Simulation summary

With CHGNet 0.3.0 (machine-learned potential), we obtain for La2Pd4Pt2Al (C2/m) (+3.6% uniaxial strain along [001]) an energy relative to the unstrained structure of 5.772 meV per atom and an axial stress under uniaxial loading (tensile positive) of 2.715 GPa.

Calculations on In3Ga5Sb5As3 (Pmm2, orthorhombic) (+1.5% equibiaxial strain in (100), other strain components zero) with r2SCAN yield an energy relative to the unstrained structure of 4.905 meV per atom and an average of the two in-plane principal stresses (tension taken as positive) of 1.848 GPa.

With PET-MAD-S 1.6 (machine-learned potential), we obtain for W4ReMo3Sn4 (Amm2, orthorhombic) (+1.5% equibiaxial strain in (100), other strain components zero) an energy relative to the unstrained structure of 7.149 meV per atom and an average of the two in-plane principal stresses (tension taken as positive) of 3.928 GPa.

Calculations on SnGe2SiSe8 (P-4) (+1% biaxial strain in the (100) plane, other dimensions held) with MACE-MPA-0 (machine-learned potential) yield an energy relative to the unstrained structure of 0.834 meV per atom and an average of the two in-plane principal stresses (tension taken as positive) of 0.440 GPa.

Calculations on TaWIr6 (P-6m2, hexagonal) (biaxial ε∥ = -2%, (0001) plane) with SevenNet-0 (machine-learned potential) yield an energy relative to the unstrained structure of 16.19 meV per atom and an average of the two in-plane principal stresses (tension taken as positive) of -8.925 GPa.

With PET-OMat-S (machine-learned potential), we obtain for Mn2IrCo2PdGa2 (P-4m2, tetragonal) (biaxial ε∥ = -1.2%, (001) plane) an energy relative to the unstrained structure of 1.962 meV per atom and an average of the two in-plane principal stresses (tension taken as positive) of -1.924 GPa.

Calculations on YSc4N5 (R-3m, rhombohedral) (uniaxial ε_[1-100] = +2%, ε⊥ = 0) with r2SCAN yield an energy relative to the unstrained structure of 5.488 meV per atom and an axial stress under uniaxial loading (tensile positive) of 7.648 GPa.

Calculations on Cu2CdGeTe4 (I-42m, tetragonal) (biaxial ε∥ = +2.4%, (001) plane) with SOGGA yield an energy relative to the unstrained structure of 5.375 meV per atom and an average of the two in-plane principal stresses (tension taken as positive) of 1.318 GPa.

With PBEsol, we obtain for SrCaMg4Al4N8 (P1, triclinic) (biaxial ε∥ = +2.25%, (001) plane) an energy relative to the unstrained structure of 9.485 meV per atom and an average of the two in-plane principal stresses (tension taken as positive) of 5.513 GPa.

Calculations on Ga4B3As7 (R3m, rhombohedral) (biaxial ε∥ = +2%, (0001) plane) with PBEsol yield an energy relative to the unstrained structure of 8.493 meV per atom and an average of the two in-plane principal stresses (tension taken as positive) of 3.535 GPa.

Calculations on AuPbBi (P3m1, trigonal) (biaxial ε∥ = +1%, (0001) plane) with PET-OMat-S (machine-learned potential) yield an energy relative to the unstrained structure of 0.597 meV per atom and an average of the two in-plane principal stresses (tension taken as positive) of 0.248 GPa.

With PET-OMat-S (machine-learned potential), we obtain for Rh4NiCu (P3m1, trigonal) (under uniaxial strain of -0.8% in the [0001] direction) an energy relative to the unstrained structure of 0.712 meV per atom and an axial stress under uniaxial loading (tensile positive) of -2.148 GPa.

Calculations on Zn4S2SeTe (P3m1, trigonal) (under uniaxial strain of -1% in the [0001] direction) with SevenNet-0+D3(BJ) (machine-learned potential) yield an energy relative to the unstrained structure of 0.555 meV per atom and an axial stress under uniaxial loading (tensile positive) of -0.794 GPa.

With PET-OMat-S (machine-learned potential), we obtain for NiRhPdGa (F-43m, cubic) (biaxial ε∥ = -1%, (001) plane) an energy relative to the unstrained structure of 0.313 meV per atom and an average of the two in-plane principal stresses (tension taken as positive) of -0.305 GPa.

With PBEsol, we obtain for Sn4Ge4SeSTe6 (Pm) (+2% biaxial strain in the (001) plane) an energy relative to the unstrained structure of 0.510 meV per atom and an average of the two in-plane principal stresses (tension taken as positive) of 0.655 GPa.

With rigid-ion Morse (force field), we obtain for TiSi3O8 (P2/m, monoclinic) (biaxial ε∥ = +0.5%, (001) plane) an energy relative to the unstrained structure of 0.746 meV per atom and an average of the two in-plane principal stresses (tension taken as positive) of 2.673 GPa.